Computed values

CsAuCl3 (Pm-3m) by r2SCAN+rVV10 => real part of the dielectric function at 633 nm -0.52, ε″(633 nm) 0.63
PdLa3 (Pnma) by r²SCAN => density of states at the Fermi level 0.95 per eV per atom
In3AlP4 (P-43m) by r²SCAN => splitting of the top two valence bands 0.00 eV
Ni5Ca2Si4 (Fmmm) by r²SCAN => bulk modulus B_0 114 GPa
BaAg2SiTe3Se (Cm) by r2SCAN+rVV10 shifted to the HSE06 gap => n(589 nm) at 12° from the a axis 2.94, 589 nm refractive index for polarization 51° off the c-axis 3.29, refractive index along the b axis at 589 nm 3.34
Sn2GaMg4 (I4/mmm) by r²SCAN => formation energy per atom -0.1 eV/atom
CuPdNiSb (F-43m) by r²SCAN => average Bader charge of Ni -0.06 e, average Bader charge of Pd -0.46 e, average Bader charge of Cu 0.19 e, average Bader charge of Sb 0.32 e
NiCa3Ba (Pm-3m) by r²SCAN => imaginary part of the interband dielectric function at 3 eV 4.2, imaginary part of the interband dielectric function at 5 eV 1.9
MnZnBi2O6 (P4mm) by HSE06 => computed electronic band gap 1.9 eV
Co2CuCsCl6 (C2/c) by r2SCAN+U+rVV10 => n(Cl 3p) per atom summed over filled states 5.6, occupied Cl 3p band centre relative to the VBM -3.92 eV
AlGaZn2Ag (P21/m) by r²SCAN => hyperbolic window width 0.00 eV, average interband dielectric loss factor ε″ over the 800–2500 nm band 52
ThPbAg2Br8 (P-1) by r2SCAN+rVV10 => closest Ag–Br contact distance 2.59 Å, closest Th–Br contact distance 2.82 Å, closest Pb–Br contact distance 2.98 Å